Interstitial H (1.8 Å into the orthorhombic Hf0.5Zr0.5O2 from the electrode's outer plane that the polarization points away from; nearest its centre are H at 0.0 Å, Ti at 1.8 Å and Hf at 2.0 Å) in a stack of TiN(111)/orthorhombic Hf₀.₅Zr₀.₅O₂/TiN(111) stack was studied in PBEsol on r2SCAN geometries (remark: atoms' shifts narrowly missed their lab check; one small model of the interface; the stack's own moments are left out), where its defect-induced N 1s BE shift in the initial-state approximation (one atom, 3.6 Å from the defect center) equals 0.00 eV, its defect-induced Hf 4f BE shift in the initial-state approximation (one atom, 3.6 Å from the defect center) equals -0.01 eV and its defect-induced Zr 3d BE shift in the initial-state approximation (one atom, 3.7 Å from the defect center) equals -0.01 eV.
An N vacancy (in the electrode's outer plane against the amorphous HfO2; nearest its centre are Ti at 2.1 Å, Ti at 2.2 Å and Ti at 2.2 Å) in a stack of amorphous HfO2 and amorphous SiO2 between TiN(001) electrodes with 1.7 more O per nm² was studied in PBEsol on r2SCAN geometries (remark: atoms' shifts narrowly missed their lab check; one small model of the interface; the stack has a lower, rebuilt form), where its defect-induced N 1s XPS binding energy shift in the initial-state approximation for the one atom of the higher-valued of 2 types located 2.9 Å from the center of the defect equals 0.06 eV, its mean defect-induced chemical shift of the oxygen 1s binding energy (initial state, 2 atoms at 3.0 Å from the defect centre) equals 0.12 eV, its average initial-state N 1s BE shift due to the defect for the 2 atoms in the lower-valued of 2 groups 3.0 Å from its center equals -0.01 eV, its defect-induced N 1s BE shift without final-state effects (mean of 2 atoms 3.0 Å from the defect center, higher signed value of the 2 site types there) equals 0.08 eV and its defect-induced O 1s BE shift in the initial-state approximation (one atom, 3.1 Å from the defect center) equals 0.11 eV.